Simulation summary

Calculations on the reaction Ru(CH2CHCHCH2)(PhEt)* + O* → Ru(CH2CHCCH2)(PhEt)* + OH* on Ru(10-15) precovered with 5.9 O per nm² (1.69 nm² cell, PhEt: ethylbenzene) with r2SCAN+rVV10//rev-vdW-DF2 (remark: the same calculation in rev-vdW-DF2 missed its lab check on clean surfaces' barriers; the layer rearranges into a higher form than its reference, and a lower one may exist; the search may have missed a lower arrangement of the layer; the clean surface's cell may differ in width) yield a ΔETS relative to the clean surface (gas-phase reference for both) of 2.09 eV.
Calculations on the reaction Rh(EtCp)(cod)* → Rh(EtCp)* + cod* on Rh(111) precovered with 10.2 H per nm² (1.57 nm² cell, cod: 1,5-cyclooctadiene) with optB88-vdW//rev-vdW-DF2 (remark: the same calculation in rev-vdW-DF2 missed its lab check on clean surfaces' barriers; DFT didn't follow the whole path; the clean surface's value is doubtful) yield a ΔETS relative to the clean surface (gas-phase reference for both) of 0.10 eV.